DFT (r2SCAN) run on La2NF (space group R-3m) finished: average Bader charge of La = 1.39 e, average Bader charge of N = -1.87 e, average Bader charge of F = -0.91 e
DFT (r2SCAN) run on Ba2Pd(OH)6 (space group P2_1/c) finished: average Bader charge of Ba = 1.64 e, average Bader charge of Pd = 0.84 e, average Bader charge of O = -1.26 e, average Bader charge of H = 0.58 e
DFT (r2SCAN) run on LaZrSbO6 (space group P-31c) finished: average Bader charge of La = 2.30 e, average Bader charge of Zr = 2.67 e, average Bader charge of Sb = 3.06 e, average Bader charge of O = -1.34 e
DFT (r2SCAN) run on Ti6GaAl5 (space group P2/m) finished: average Bader charge of Ti = 0.81 e, average Bader charge of Ga = -1.41 e, average Bader charge of Al = -0.68 e